Simulation summary

| crystal | space group | case | method | calculated bandgap [eV] |
|---|---|---|---|---|
| scheelite-type zirconium germanate | - | (001) slab, film thickness 7.9 Å | WC | 3.77 |
| monoclinic MoTaS4 | Pm | atomically thin sheet, 2 monolayers | DFT (LDA) | 0.00 |
| hexagonal ZnNi4La | P-6m2 | - | SCAN | 0.00 |
| tetragonal ordered Mg0.5Zn0.5SnO2 | P4/mmm | - | DFT-PBEsol | 0.00 |